Simulation summary

HSE06 hybrid DFT run on Hg₃Zn₅S₅Se₃ in P3m1 finished: calculated min. direct gap = 0.741 eV
AM05 run on SrCa₃Mg₂Se₆ in C2 finished: cell volume per atom = 24.6 Å^3/atom
HISS run on Sr₃Mg₂Cu₂As₄ in P-3m1 finished: cell volume per atom = 23.5 Å^3/atom
DFT (PBEsol) run on WNb₂AlC₂ in P3m1 finished: cell volume per atom = 12.9 Å^3/atom